{"formula": "bare Ru(0001) versus methylated amorphous SiO2 (a model of SiOCH), with 2.8 Si-CH3 and 1.4 OH per nm²", "case": "initial uptake of tricarbonyl(1,3-cyclohexadiene)ruthenium after the inhibitor trimethoxy(propyl)silane (100 Pa; a full layer wherever it stays), precursor at 10 Pa", "xc": "transition-state theory on rev-vdW-DF2//r²SCAN+rVV10 (no better than guessing on published processes)", "remark": "this method missed its lab check on sticking probabilities; first steps on ideal surfaces, not a film's selectivity; one patch of a glass that a learned potential made; the limits are for a further step that takes 1 s or no time; the slab may have a lower form; this approach missed its lab check on selectivity; uptake on Ru(0001) is rough", "log10 uptake-rate ratio, Ru(0001) over SiOCH, at 150 °C (lower bound)": -3.8, "log10 uptake-rate ratio, Ru(0001) over SiOCH, at 250 °C (lower bound)": -3.0, "log10 uptake-rate ratio, Ru(0001) over SiOCH, at 350 °C (lower bound)": -2.4, "maximum log10 ratio of uptake rates, Ru(0001) over SiOCH, at 150 °C (upper bound)": -1.4, "maximum log10 ratio of uptake rates, Ru(0001) over SiOCH, at 250 °C (upper bound)": -1.2, "maximum log10 ratio of uptake rates, Ru(0001) over SiOCH, at 350 °C (upper bound)": -1.1}
{"formula": "gas-phase dissociative electron attachment e⁻ + V(OiPr) → V + OiPr⁻", "xc": "PBE0-D3(BJ)//ωB97X-D3(BJ)", "remark": "not checked against measurements; a ground state's spin is unsure", "thermochemical threshold at 0 K [eV]": 2.58}
{"formula": "clean Pt(111) surface versus an a-HfO2 surface with 6.7 OH groups per nm²", "case": "initial uptake of tetrakis(dimethylamido)hafnium after the inhibitor acetylacetone (enol) (100 Pa; a full layer wherever it stays), at 10 Pa precursor", "xc": "transition-state theory on r²SCAN+rVV10 (no better than guessing on published processes)", "remark": "this method missed its lab check on sticking probabilities; first steps on ideal surfaces, not a film's selectivity; one patch of a glass that a learned potential made; the limits are for a further step that takes 1 s or no time; this approach missed its lab check on selectivity; uptake on HfO2 may be too low", "log10 uptake-rate ratio, Pt(111) over HfO2, at 150 °C (lower bound)": 13.2, "log10 uptake-rate ratio, Pt(111) over HfO2, at 250 °C (lower bound)": 10.8, "log10 uptake-rate ratio, Pt(111) over HfO2, at 350 °C (lower bound)": 9.2, "maximum log10 ratio of uptake rates, Pt(111) over HfO2, at 150 °C (upper bound)": 20.0, "maximum log10 ratio of uptake rates, Pt(111) over HfO2, at 250 °C (upper bound)": 19.1, "maximum log10 ratio of uptake rates, Pt(111) over HfO2, at 350 °C (upper bound)": 18.0}
{"formula": "OH-terminated amorphous SiO2 (4.1 OH nm⁻²)", "case": "C atom (in a molecule with no bond to the surface; bonded to H, 2 C and Ru; one of 4 alike) of intact adsorbed tricarbonyl(1,3-cyclohexadiene)ruthenium, at a coverage of 0.69/nm²", "xc": "r²SCAN ΔSCF on r²SCAN+rVV10 geometries", "remark": "not checked against measurements; one small patch, and a learned potential made the glass; the surface is metastable, as it has a lower form", "core-level C 1s binding-energy shift (relative to C bonded to H, 2 C and Ru in gaseous Ru(chd)(CO)3, 1.43, 1.51 and 2.22 Å from its heavy neighbours) [eV]": -0.34, "initial-state part of the C 1s shift (relative to C bonded to H, 2 C and Ru in gaseous Ru(chd)(CO)3, 1.43, 1.51 and 2.22 Å from its heavy neighbours) [eV]": 0.30, "final-state (screening) part of the C 1s shift (relative to C bonded to H, 2 C and Ru in gaseous Ru(chd)(CO)3, 1.43, 1.51 and 2.22 Å from its heavy neighbours) [eV]": -0.64}
{"formula": "C2 adspecies on the Al termination of CuAl2(001) (theta phase)", "xc": "rev-vdW-DF2", "remark": "this method missed its lab check", "formation energy w.r.t. CH4(g) + H2(g) [eV]": 3.64}
{"formula": "Al(CH3CH(CH2)CH3)Cl2 adspecies on the (110) surface of Al/Ni-terminated NiAl", "xc": "detailed balance with unit sticking on rev-vdW-DF2", "remark": "this method missed its lab check on binding energies", "log₁₀ of the desorption rate coefficient in s⁻¹ at 200 °C": -0.4, "log₁₀ of the desorption rate coefficient in s⁻¹ at 300 °C": 2.8, "log₁₀ of the desorption rate coefficient in s⁻¹ at 400 °C": 5.0}
{"formula": "AlN(10-10), with one NH2 on each top Al and one H on each top N", "case": "band of the N-H stretch of weakly hydrogen-bonded NH bonded to three Al (2 modes per cell) at the reacting site before the step N-H* + SiMe3(NMe2) → N-SiMe3* + HNMe2, 0.9 nm² cell", "xc": "rev-vdW-DF2", "remark": "not checked against measurements", "infrared intensity I⊥ (per cell, field perpendicular to the surface plane) [km/mol]": 35}
{"formula": "a-InGaZnO4", "case": "O atom (bonded to 3 In; 3.02 Å from the defect) at an O vacancy holding two H (charge 0; as two H on metals; the missing O was bonded to 1 In, 1 Ga and 1 Zn; nearest metals Ga at 1.9 Å, Zn at 2.3 Å, In at 2.5 Å, Ga at 2.8 Å and Ga at 3.1 Å)", "xc": "HSE06 on r²SCAN geometries", "remark": "such values missed their lab check; a learned potential made the glass; includes a lasting rearrangement of the glass", "¹⁷O quadrupole coupling C_Q (eQV_zz/h) [MHz]": 5.13}
{"formula": "the gas-phase reaction GaMe2(dmae) → GaMe2 + dmae", "case": "dmae: 2-dimethylaminoethoxo", "xc": "a collision-limit estimate on PBE0-D3(BJ)", "remark": "not checked against measurements", "log10 of the upper limit to the high-pressure-limit rate constant (s⁻¹) at 200 °C": -26.8, "log10 of the upper limit to the high-pressure-limit rate constant (s⁻¹) at 300 °C": -18.6, "log10 of the upper limit to the high-pressure-limit rate constant (s⁻¹) at 400 °C": -12.8}
{"formula": "gas-phase dissociative electron attachment e⁻ + WCp(CO)(NO) → W(CO)(NO) + Cp⁻", "xc": "r²SCAN-D4//ωB97X-D3(BJ)", "remark": "not checked against measurements; the double hybrid and the other functionals disagree; a ground state's spin is unsure", "thermochemical threshold at 0 K [eV]": 3.16}
{"formula": "a-Si3N4 with mixed NH2/NH termination (restructured, 1.7 NH2 groups/nm² exchanged for Cl)", "case": "periodic surface cell, 1.16 nm² in area", "xc": "r²SCAN+rVV10", "remark": "one patch of a glass that a learned potential made", "valence-band maximum (VBM) of the upper half-slab on the absolute vacuum scale [eV]": -5.60, "E_LUMO − E_vac for the upper half of the slab [eV]": -1.22}
{"formula": "extra Al atom in ordinary-density amorphous SiO2 built by bond switching", "case": "averaged over the lowest-energy site in each cell", "xc": "HSE06 on r²SCAN geometries", "remark": "not checked against measurements; the glass is a bond-switching model", "(3+/1+) charge transition level above the VBM [eV]": 2.55, "(1+/0) charge transition level above the VBM [eV]": 4.79}
{"formula": "surface reaction SiF2_ads → SiF_ads + F_ads on NiSi(010) terminated by both Ni and Si atoms (axis convention b < a < c)", "xc": "optB88-vdW//rev-vdW-DF2", "remark": "not checked against measurements", "reaction energy for separately adsorbed reactants and products [eV]": -0.34}
{"formula": "one Fe atom on free-standing monolayer 1H-WSe2 with a vacancy of one W and three of its Se neighbours (cut from the upper face)", "xc": "r²SCAN+rVV10", "remark": "this method missed its lab check; the top is a crossing of two electronic states", "energy at the top of the pass-through barrier, relative to the atom far from the sheet [eV]": -4.90, "saddle-point energy for Fe permeation through the sheet, relative to bulk Fe [eV]": -0.01, "energy at the through-sheet saddle point with respect to an adatom on the defect-free sheet [eV]": -3.61}
{"formula": "Ir(cyclo[C(CH2)CHCHCHCH])(chd) adsorbed on Ir(111)", "case": "chd: 1,3-cyclohexadiene", "xc": "r²SCAN+rVV10//rev-vdW-DF2", "remark": "the same calculation in rev-vdW-DF2 missed its lab check", "formation energy w.r.t. Ir(s) + CH4(g) + H2(g) [eV]": 11.14}
{"formula": "clean Si(001)-2×1, with its top layer of Sb", "case": "neutral C atom on Si's site, 2.36 nm² cell", "xc": "r²SCAN+rVV10", "remark": "includes a rearrangement of the surface", "⟨d(C–host)⟩ for C in atomic layer 2 [Å]": 2.10}
{"formula": "hexagonal La2O3", "sg": "P-3m1", "case": "Ta on La's site", "xc": "DFT-r2SCAN", "remark": "the spin is unsure", "no. of unpaired e⁻ (charge +2)": 0.0, "no. of unpaired e⁻ (charge +1)": 1, "no. of unpaired e⁻ (charge 0)": 0.0, "no. of unpaired e⁻ (charge -3)": 1, "no. of unpaired e⁻ (charge -4)": 0.0, "local magnetic moment on the Ta atom in charge state +1, within its PAW sphere [μB]": 0.49}
{"formula": "the product complex of the gas-phase ligand exchange IrF6 + Al(CH3)2Cl → IrClF5 + Al(CH3)2F", "case": "quartet", "xc": "r²SCAN-D4//ωB97X-D3(BJ)", "remark": "not checked against measurements; strong spin-orbit coupling is left out", "H − H(separated reactants) at 298 K [kJ/mol]": -246.0}
{"formula": "pair of neutral Ar and Hg atoms in vacuum", "case": "CM-frame energies, classical scattering off the repulsive wall of the lowest electronic state found", "xc": "scalar-relativistic r²SCAN", "remark": "not checked against measurements", "σm at 100 eV [Å²]": 4.59, "σm at 300 eV [Å²]": 2.79, "σm at 1000 eV [Å²]": 1.52, "σm at 3000 eV [Å²]": 0.783}
{"formula": "Be-doped rocksalt Al0.75Sc0.25N with 18.8% cation substitution and charge-compensating vacancies on 6.25% of the nitrogen sites", "case": "relaxed lattice parameters and positions (zero stress), one Al27Sc12Be9N45 SQS, no configurational averaging", "xc": "HSE06 on r²SCAN+rVV10 geometries", "remark": "not checked against measurements", "VBO vs. wurtzite phase, anion-site alignment [eV]": 0.40, "conduction band minimum relative to that of the wurtzite phase, anion-aligned [eV]": -0.22}
{"formula": "Ti2CN", "sg": "#141", "case": "Al(N) defect, alloy with ordered site occupancies", "xc": "PBEsol on r²SCAN geometries", "remark": "not checked against measurements", "heat of solution of aluminum (references: bulk Al, N2) [eV]": 7.74}
{"formula": "amorphous In-Ga oxide (In:Ga = 1:5)", "case": "Ga atom (neighbours O at 1.85, 1.88 and 1.91 Å; H at 1.57 Å; nearest metal In at 3.18 Å; 1.56 Å from the defect) at an O vacancy holding one H (charge 0; as H on metal; the missing O was bonded to 1 In and 2 Ga; nearest metals Ga at 1.9 Å, In at 2.1 Å, Ga at 2.1 Å, Ga at 3.1 Å and Ga at 3.6 Å)", "xc": "HSE06 on r²SCAN geometries", "remark": "not checked against measurements; a learned potential made the glass; this method's Ga and In couplings were 30 to 70% too small in two measured radicals; the isotropic part lacks core polarization; this form is never the stable one in HSE06", "⁶⁹Ga isotropic HFC constant [MHz]": 221, "⁶⁹Ga principal HFCC (smallest in magnitude) [MHz]": 208, "principal value of A(⁶⁹Ga) with the second-largest magnitude [MHz]": 208, "⁶⁹Ga hyperfine principal value (largest in magnitude) [MHz]": 248}
{"formula": "Al-doped monoclinic Hf0.75Zr0.25O2 (P21/c) with Al on 12.5% of cation sites and charge-compensating vacancies on 3.12% of O sites", "case": "relaxed lattice parameters and positions (zero stress), one Hf21Zr7Al4O62 SQS, no configurational averaging", "xc": "r²SCAN+rVV10", "effective coordination number of O": 3.2, "average bond distance of O to its bonded neighbors [Å]": 2.080}
{"formula": "monoclinic HfO2", "sg": "#14", "case": "(Si(Hf) + V(Hf)) complex, charge -3, spin 1/2, about C1 symmetry, nucleus: Hf with 7 O at 2.03 to 2.23 Å, 2.11 Å from the atom with the most spin", "xc": "r²SCAN on HSE06 geometries", "remark": "the isotropic part lacks core polarization", "isotropic hyperfine coupling constant of ¹⁷⁷Hf [MHz]": -26.5, "axial hyperfine constant b of hafnium-177 with A∥ = a + 2b [MHz]": -0.50}